Calculated properties

## amorphous InGaZnO4 quenched at 3 K/ps, Zn atom (neighbours O at 1.95, 1.97 and 2.03 Å; H at 1.61 Å; nearest metal Zn at 2.80 Å; 1.61 Å from the defect) at interstitial H (charge -1; as H on metal; nearest metals Zn at 1.6 Å, Zn at 1.9 Å, In at 2.5 Å, Zn at 2.7 Å and In at 2.8 Å)
r2SCAN ΔSCF results
remark: not checked against measurements; a learned potential made the glass; usually not the lowest form at this charge; includes a lasting rearrangement of the glass; without the cell's charged background, about 0.2 eV higher per unit of positive charge
Zn 2p core-level shift (CLS) from the mean Zn binding energy in the pristine film: -0.08 eV